Computed values

According to LDA, LaSbTe(100) surface in P4/nmm (4.4 Å film) (remark: doubtful: it includes the strain energy of another functional's geometry) has a surface energy of 0.70 J/m².

According to r2SCAN, Ta_{Hf} in cubic Laves phase HfZn2 (6.25% Ta) has a density of states within about 0.4 eV of the Fermi level of 0.856 states/eV per atom.